{"compound": "Ca12Al14O33", "space_group": "I-4", "method": "r²SCAN+D3", "highest phonon frequency as q → 0 including the nonanalytic term [cm⁻¹]": 943}
{"compound": "wakefieldite (YVO₄)", "method": "r²SCAN+D4", "highest phonon frequency as q → 0 including the nonanalytic term [cm⁻¹]": 973}
{"compound": "tetragonal BiOI", "space_group": "P4/nmm", "method": "r²SCAN+D3", "highest phonon frequency as q → 0 including the nonanalytic term [cm⁻¹]": 498}
{"compound": "MgAl2O4 spinel", "space_group": "Fd-3m", "method": "r²SCAN+D4", "highest phonon frequency as q → 0 including the nonanalytic term [cm⁻¹]": 861}
{"compound": "WOCl4", "space_group": "I4", "method": "PBE0", "highest phonon frequency as q → 0 including the nonanalytic term [cm⁻¹]": 970}
{"compound": "geikielite (MgTiO₃)", "method": "r²SCAN0", "highest phonon frequency as q → 0 including the nonanalytic term [cm⁻¹]": 854}
{"compound": "rock-salt NaBr", "space_group": "Fm-3m, #225", "method": "DFT-PBE", "highest phonon frequency as q → 0 including the nonanalytic term [cm⁻¹]": 195, "ωLO(Γ) [cm⁻¹]": 195, "experimental value": "zone-centre LO phonon 207 cm⁻¹ (NaCl structure, 295 K, inelastic neutron scattering)"}
{"compound": "wolframite NiWO₄", "method": "revPBE", "highest phonon frequency as q → 0 including the nonanalytic term [cm⁻¹]": 813}
{"compound": "Ba3V2O8", "space_group": "R-3m", "method": "r²SCAN+D4", "highest phonon frequency as q → 0 including the nonanalytic term [cm⁻¹]": 938}
{"compound": "oldhamite (CaS)", "method": "RPBE", "highest phonon frequency as q → 0 including the nonanalytic term [cm⁻¹]": 327, "ωLO(Γ) [cm⁻¹]": 327, "experimental value": "zone-centre LO phonon 342 cm⁻¹"}
{"compound": "Br3 Cr1", "space_group": "R-3, #148", "method": "r²SCAN+rVV10", "remark": "with HSE06's ε∞", "highest phonon frequency as q → 0 including the nonanalytic term [cm⁻¹]": 314}
{"compound": "tetragonal BaMoO₄", "method": "DFT-PBE", "highest phonon frequency as q → 0 including the nonanalytic term [cm⁻¹]": 880}